Simulation summary

Compound & Space group & System & Functional & Substitution energy E$_{sub}$ [eV] \\
\hline
stannite Cu2HgGeS4 & I-42m & Te substituting for S, 1 in 16 & HSE06 & 0.73 \\